Calculated properties

| Compound | Case | Method | Remark | Reaction threshold energy from thermochemistry at 0 K [eV] |
|---|---|---|---|---|
| reaction SbF3(g) + e⁻ → SbF2⁺(g) + F⁻(g) + e⁻ | - | B2GP-PLYP-D3(BJ)//ωB97X-D3(BJ) | not checked against measurements | 10.20 |
| gas-phase dissociative ionization e⁻ + Ge(tBu)Cl3 → Ge(tBu)Cl2 + Cl⁺ + 2 e⁻ | - | ωB97M-V//ωB97X-D3(BJ) | not checked against measurements | 16.99 |
| gas-phase dissociative electron attachment e⁻ + SiF3(NEt2) → SiF2(NEt2)⁻ + F | - | ωB97M-V//ωB97X-D3(BJ) | not checked against measurements | 5.11 |
| gas-phase DEA channel In(OH)2 + e⁻ → In(OH)⁻ + OH | - | B2GP-PLYP-D3(BJ)//ωB97X-D3(BJ) | not checked against measurements | 1.63 |
| gas-phase dissociative electron attachment e⁻ + As2 → As⁻ + As | parent molecule: diarsenic | B2GP-PLYP-D3(BJ)//ωB97X-D3(BJ) | not checked against measurements | 3.15 |
| e + CF2ClCF2Cl → F + CF2ClCFCl+ + 2e (dissociative ionization, gas phase) | parent molecule: 1,2-dichlorotetrafluoroethane | PBE0-D3(BJ)//ωB97X-D3(BJ) | - | 13.45 |
| the gas-phase dissociative electron attachment e⁻ + HfBr4 → HfBr3 + Br⁻ | - | ωB97M-V//ωB97X-D3(BJ) | not checked against measurements | 1.20 |
| gas-phase ion-pair formation e⁻ + Mo(NtBu)(OH)2 → Mo(OH)2⁻ + NtBu⁺ (rearranged) + e⁻ | - | ωB97M-V//ωB97X-D3(BJ) | not checked against measurements; a ground state's spin is unsure | 9.91 |
| the gas-phase dissociative ionization e⁻ + SiI(NMe2)2 → Si(NMe2)2⁺ + I + 2 e⁻ | - | B2GP-PLYP-D3(BJ)//ωB97X-D3(BJ) | not checked against measurements | 8.92 |
| gas-phase DEA channel SO(OH)2 + e⁻ → SO(OH)⁻ + OH | parent molecule: sulfurous acid | B2GP-PLYP-D3(BJ)//ωB97X-D3(BJ) | not checked against measurements | 2.05 |
| dissociative attachment process e + Ti(O)H2 → O⁻ + TiH2 in the gas phase | - | ωB97M-V//ωB97X-D3(BJ) | not checked against measurements; unsure, as CCSD(T) disagrees | 5.25 |
| e + AlH2(SiH3) → H + AlH(SiH3)+ + 2e (dissociative ionization, gas phase) | - | ωB97M-V//ωB97X-D3(BJ) | not checked against measurements | 10.02 |
| gas-phase dissociative electron attachment e⁻ + Si(iBu)Cl3 → SiCl3⁻ + iBu | - | r2SCAN-D4//ωB97X-D3(BJ) | not checked against measurements | 0.84 |
| gas-phase dissociative ionization e⁻ + InCl2(OMe) → InCl2 + OCH3⁺ (rearranged) + 2 e⁻ | - | r2SCAN-D4//ωB97X-D3(BJ) | not checked against measurements | 10.07 |
| gas-phase dissociative electron attachment e⁻ + As(SiMe3)Cl2 → AsCl2 + SiMe3⁻ | - | PBE0-D3(BJ)//ωB97X-D3(BJ) | not checked against measurements | 1.98 |
| gas-phase dissociative electron attachment e⁻ + InCl2(StBu) → InCl2 + StBu⁻ | - | B2GP-PLYP-D3(BJ)//ωB97X-D3(BJ) | not checked against measurements | 0.96 |